First-principles data

Task: estimate the ωB97M-V with measured sublimation enthalpies result for the reaction RuCp2(g) + 20 H2O(g) → Ru(s) + 10 CO2(g) + 25 H2(g) (remark: this method missed its lab check).
Answer: reaction enthalpy at 298 K 7.31 eV

Task: estimate the ωB97M-V with measured sublimation enthalpies and rev-vdW-DF2's formation energy of the solid result for the reaction Ta(CH3O)5(g) + 2/3 Si3H8(g) → TaSi2(s) + 5 CO(g) + 61/6 H2(g), per Ta(CH3O)5 consumed (remark: this method missed its lab check).
Answer: reaction enthalpy at 298 K 6.82 eV

Q: What does ωB97M(2) with measured sublimation enthalpies and rev-vdW-DF2's formation energy of the solid give for the reaction 3 IrF6(g) + 35/4 SiH4(g) → Ir3Si5(s) + 15/4 SiF4(g) + 16 H2(g) + 3 HF(g) (remark: the same calculation in ωB97M-V missed its lab check)?
A: The reaction enthalpy at 298 K is -46.91 eV.

Task: estimate the ωB97M(2) with measured sublimation enthalpies and rev-vdW-DF2's formation energy of the solid result for the reaction Ti(C6H6)2(g) + 1/2 [AlCl3]2(g) + 3/2 H2(g) → TiAl(s) + 2 C6H6(g) + 3 HCl(g) (remark: the same calculation in ωB97M-V missed its lab check).
Answer: reaction enthalpy at 298 K 2.93 eV

Task: estimate the ωB97M-V with measured sublimation enthalpies result for the reaction of Mo(CH2CHCH2)4(g) with 2 H2(g) to give Mo(s) and 6 C2H4(g) (remark: this method missed its lab check).
Answer: reaction enthalpy at 298 K -0.59 eV

Q: What does ωB97M(2) with measured sublimation enthalpies and rev-vdW-DF2's formation energy of the solid give for the reaction 3/2 [RhCl3]2(g) + 17/2 SiH3N(CH3)2(g) → Rh3Si4(s) + 17/2 HN(CH3)2(g) + 9/2 SiCl2(g) + 17/2 H2(g) (remark: the same calculation in ωB97M-V missed its lab check)?
A: The reaction enthalpy at 298 K is -9.68 eV.

Q: What does CCSD(T) with measured sublimation enthalpies give for the reaction Ir(C2H4)2Cp(g) + 49/2 O3(g) → Ir(s) + 9 CO2(g) + 49/2 O2(g) + 13/2 H2O(g)?
A: The reaction enthalpy at 298 K is -91.90 eV.

Task: estimate the ωB97M(2) with measured sublimation enthalpies and rev-vdW-DF2's formation energy of the solid result for the reaction 3/4 [Al(N(CH3)2)3]2(g) + IrCl(CO)3(g) → IrAl(s) + 1/2 Al(N(CH3)2)Cl2(g) + 4 CH3NCH2(g) + 3 CO(g) + 2 H2(g) (remark: the same calculation in ωB97M-V missed its lab check).
Answer: reaction enthalpy at 298 K 5.97 eV

Task: estimate the ωB97M-V with measured sublimation enthalpies and rev-vdW-DF2's formation energy of the solid result for the reaction NiCp(NO)(g) + 2/3 Si3H8(g) → NiSi2(s) + CpH(g) + 13/6 H2(g) + NO(g) (remark: this method missed its lab check).
Answer: reaction enthalpy at 298 K -2.13 eV

Q: What does ωB97M-V with measured sublimation enthalpies and rev-vdW-DF2's formation energy of the solid give for the reaction Ta((CH3)3CN)(N(CH3)2)3(g) + 3/2 [Al(N(CH3)2)3]2(g) → Al3Ta(s) + CH3C(CH2)CH3(g) + 13/2 HN(CH3)2(g) + 9/2 CH3NCH2(g) + 2 HCN(g) + 3/2 H2(g) (remark: this method missed its lab check)?
A: The reaction enthalpy at 298 K is 14.46 eV.

Task: estimate the ωB97M-V with measured sublimation enthalpies and rev-vdW-DF2's formation energy of the solid result for the reaction Ru(acac)3(g) + 1/3 Si3H8(g) → RuSi(s) + 17/6 CH3CHO(g) + 37/12 C2H4(g) + 19/6 CO(g) (acac: acetylacetonate) (remark: this method missed its lab check).
Answer: reaction enthalpy at 298 K 2.64 eV

Task: estimate the ωB97M(2) with measured sublimation enthalpies and rev-vdW-DF2's formation energy of the solid result for the reaction Mo((CH3)3CN)2(N(CH3)2)2(g) + 6 SiH2Cl2(g) → MoSi2(s) + 2 CH3C(CH2)CH3(g) + 4 SiHCl3(g) + 2 CH3NCH2(g) + 6 H2(g) + N2(g) (remark: the same calculation in ωB97M-V missed its lab check).
Answer: reaction enthalpy at 298 K 0.65 eV

Task: estimate the ωB97M(2) with measured sublimation enthalpies and rev-vdW-DF2's formation energy of the solid result for the reaction Ru(Me-amd)2(CO)2(g) + 6 Al(CH3CH(CH2)CH3)3(g) → RuAl6(s) + 6 CH3CH(CH3)CH3(g) + 25/2 CH3C(CH2)CH3(g) + 2 CH3CHNCH3(g) + 2 CO(g) + 2 NH3(g) (Me-amd: N,N'-dimethylacetamidinate) (remark: the same calculation in ωB97M-V missed its lab check).
Answer: reaction enthalpy at 298 K 2.76 eV

Q: What does CCSD(T) with measured sublimation enthalpies and rev-vdW-DF2's formation energy of the solid give for the reaction 2 Ni(CH2CHCH2)2(g) + SiH3CH3(g) → Ni2Si(s) + 7/2 CH3CHCH2(g) + 1/2 CH2CCH2(g) + CH3(g)?
A: The reaction enthalpy at 298 K is -1.73 eV.

Task: estimate the ωB97M(2) with measured sublimation enthalpies and rev-vdW-DF2's formation energy of the solid result for the reaction 13/3 AlH3(N(CH3)3)(g) + TiBr4(g) → Al3Ti(s) + 4/3 AlBr3(g) + 13/3 N(CH3)3(g) + 13/2 H2(g) (remark: the same calculation in ωB97M-V missed its lab check).
Answer: reaction enthalpy at 298 K -0.69 eV

Task: estimate the ωB97M-V with measured sublimation enthalpies result for the reaction Rh(CH2CHCHCH2)Cp(g) + 1/4 CH3CH2OH(g) → Rh(s) + CpH(g) + CH2CHCHCH2(g) + 1/4 CH2CO(g) (remark: this method missed its lab check).
Answer: reaction enthalpy at 298 K 0.00 eV

Q: What does ωB97M-V with measured sublimation enthalpies and rev-vdW-DF2's formation energy of the solid give for the reaction Co(EtCp)2(g) + Al(CH3)3(g) → CoAl(s) + 31/14 cyclo[C(CHCH3)CHCHCHCH](g) + 23/14 H2(g) + 3/2 CH4(g) (remark: this method missed its lab check)?
A: The reaction enthalpy at 298 K is 0.40 eV.

Q: What does ωB97M(2) with measured sublimation enthalpies and rev-vdW-DF2's formation energy of the solid give for the reaction Pt(acac)2(g) + 2 SiH3Cl(g) → PtSi(s) + 2 CH3C(O)CHCCH2(g) + SiCl2(g) + 2 H2(g) + 2 H2O(g) (acac: acetylacetonate) (remark: the same calculation in ωB97M-V missed its lab check)?
A: The reaction enthalpy at 298 K is 1.98 eV.

Task: estimate the ωB97M(2) with measured sublimation enthalpies and rev-vdW-DF2's formation energy of the solid result for the reaction Ni(CH2CHCH2)2(g) + SiH3CH3(g) → NiSi(s) + 7/2 C2H2(g) + 9/2 H2(g) (remark: the same calculation in ωB97M-V missed its lab check).
Answer: reaction enthalpy at 298 K 7.08 eV

Q: What does CCSD(T) with measured sublimation enthalpies and rev-vdW-DF2's formation energy of the solid give for the reaction 3 Mo(C6H6)2(g) + 2 SiH3Cl(g) → Mo3Si(s) + 6 C6H6(g) + SiCl2(g) + 3 H2(g)?
A: The reaction enthalpy at 298 K is -4.98 eV.

Q: What does ωB97M-V with measured sublimation enthalpies and rev-vdW-DF2's formation energy of the solid give for the reaction 2 Ru(acac)3(g) + 21/2 [AlH(CH3)2]2(g) → Ru2Al3(s) + 4 AlH2(acac)(g) + 14 Al(CH3)3(g) + 2 Hacac(g) + 11/2 H2(g) (Hacac: acetylacetone (enol), acac: acetylacetonate) (remark: this method missed its lab check)?
A: The reaction enthalpy at 298 K is -4.59 eV.

Task: estimate the ωB97M(2) with measured sublimation enthalpies and rev-vdW-DF2's formation energy of the solid result for the reaction Ti(N(CH3)2)2Cl2(g) + 3 SiH2I2(g) → TiSi2(s) + 2 CH3NCH2(g) + SiCl2(g) + 4 H2(g) + 6 I(g) (remark: the same calculation in ωB97M-V missed its lab check).
Answer: reaction enthalpy at 298 K 14.03 eV

Q: What does CCSD(T) with measured sublimation enthalpies and rev-vdW-DF2's formation energy of the solid give for NbI5(g) + 13/4 Si3H8(g) → NbSi2(s) + 5/2 SiH2I2(g) + 21/4 SiH4(g)?
A: The reaction enthalpy at 298 K is -3.79 eV.